compound  case  method  remark  result
(101)-oriented alpha-cristobalite SiO2 with a silanol number of 4.9 OH/nm2 (all single silanols)  reaction O-SiH2(NHtBu)* + MeOH → O-SiH2(OMe)* + tBuNH2 (co-reactant's ligand exchange; following O-H* + SiH2(NHtBu)2 → O-SiH2(NHtBu)* + tBuNH2; the grafted Si is bonded to one O of the surface), 1.63 nm² supercell  HSE06-D3(BJ)//r2SCAN+rVV10  -  calculated thin-slab band gap including surface states before the reaction 6.12 eV; vacuum-aligned highest occupied eigenvalue of the initial slab -7.12 eV; vacuum-referenced LUMO level of the slab prior to the reaction -1.00 eV; calculated thin-slab E_g including surface states after reaction and desorption of any gaseous byproduct 7.63 eV; highest occupied level of the slab relative to the vacuum level after the reaction and removal of any gaseous product -8.52 eV; vacuum-aligned lowest empty level of the slab after reaction and purge of any gaseous product -0.89 eV
bare Ge(111), with adatoms and rest atoms (2×2)  etch step ClF3(g) → ClF (near the surface, with no covalent bond to it) + 2 F (each on 1 Ge) (ClF3 breaking its Cl-F bond), 1.66 nm² cell  HSE06-D3(BJ)//r2SCAN+rVV10  its k-points omit Γ, so the gap may be too wide  calculated band gap of the thin slab before the reaction step, including surface states 0.86 eV; pre-reaction highest occupied energy level of the slab with respect to vacuum -4.87 eV; E_LUMO − E_vac of the slab before reaction -4.01 eV; calculated band gap of the thin slab with adsorbed products, including surface states 0.81 eV
Si(110):H (1 H per top Si)  etch step (*Si)(*SiH)SiI2 + HI(g) → (*Si)SiI3 + *SiH2 (HI breaking the Si-Si chain bond; once the site has reacted with 1 HI), 1.25 nm² surface cell  HSE06-D3(BJ)//r2SCAN+rVV10  its k-points omit Γ, so the gap may be too wide  calculated band gap of the thin slab before the reaction step, including surface states 2.21 eV; pre-reaction highest occupied energy level of the slab with respect to vacuum -5.83 eV; E_LUMO − E_vac of the slab before reaction -3.62 eV